DFT results

Crystal & Symmetry & System & Theory & Remark & Result \\
\hline
B$_{6}$N$_{5}$Sb & Cm, monoclinic & - & SevenNet-l3i5 (machine-learned potential) & doubtful: it includes the strain energy of another functional's geometry & formation enthalpy -0.72 eV/atom \\
ordered Sn$_{0.5}$Si$_{0.5}$O$_{2}$ & C2, monoclinic & P = 4.5 GPa & PBEsol+D3(BJ) & - & average electron effective mass 0.63 m₀ \\
ordered Li$_{3}$OCl$_{0.5}$Br$_{0.5}$ & P4/mmm, tetragonal & +2% biaxial (001) strain at constant perpendicular cell length & DFT (LDA) & without LO-TO splitting & top zone-centre optical mode 593 1/cm \\
Hf2ZrNbN4 & Pmm2 & - & MACE-MPA-0 (machine-learned potential) & - & bulk modulus K 269 GPa \\
CaSeO4 & P6222 & - & DFT (LDA) & - & hole effective mass m$_{h}$* harmonically averaged over directions 2.807 m₀ \\
CeZr & R-3m & - & DFT (LDA) & - & density of states N(E) averaged over approximately E$_{F}$ ± 0.2 eV 2.447 states/eV per atom; mean Fermi velocity ⟨v$_{F}$⟩ 2.656 10⁵ m/s \\
SSeZr & - & ultrathin sheet, +0.8% in-plane biaxial strain & DFT (PBEsol) & - & calculated min. direct gap 1.213 eV \\
MnFe6Co & P4/mmm & P4/mmm order with 0% unlike pairs & PET-OMat-S (machine-learned potential) & - & atomic volume 11.3 Å³/atom \\
N$_{2}$SnZn & R$\bar{3}$m, rhombohedral & - & PBE0@PBE & - & calculated band gap E$_{g}$ 2.04 eV \\
Cr$_{3}$MgO$_{7}$ & R$\bar{3}$, rhombohedral & - & DFT (r2SCAN) & - & largest single-site spin moment (m$_{max}$) 2.240 Bohr magnetons \\
ZrS2 & P63/mmc & - & PBE+D3(BJ) & doubtful & density of states N(E) averaged over approximately E$_{F}$ ± 0.2 eV 0.167 states/eV per atom \\
HfCd & P4/nmm & - & MACE-MPA-0 (machine-learned potential) & - & atomic volume 22.0 Å³/atom \\